We ran DFT (PBE) on the (11$\bar{2}$0) ordered Ga$_{0.5}$Al$_{0.5}$N surface in P3m1, no. 156 (9.4 Å thick) and found that its ionization energy is 5.82 eV.
When the (100) ordered Ga$_{0.8}$Al$_{0.2}$Sb surface in Imm2, no. 44 (8.8 Å thick) is calculated with DFT-LDA, the ionization energy is 4.75 eV.